| Compound | Case | Functional | Remark | Result |
|---|---|---|---|---|
| SiMe3(OMe) adsorbed on amorphous SiO2 with 4.1 Si-CH3 per nm² | molecularly adsorbed at 0.69 per nm² | r2SCAN+rVV10 | one small patch, and a learned potential made the glass | d_min(O_ads···H_surf), nonbonded 2.32 angstrom; maximum change in C–O bond length upon adsorption 0.012 angstrom |
| HCOOH adsorbed on Si(111), with one H on each top Si atom | coverage 0.87 per nm², intact | r2SCAN+rVV10 | - | d_min(O_ads···H_surf), nonbonded 2.71 angstrom; maximum change in C–O bond length upon adsorption -0.005 angstrom; maximum change in O–H bond length upon adsorption 0.002 angstrom; maximum change in C–H bond length upon adsorption 0.000 angstrom |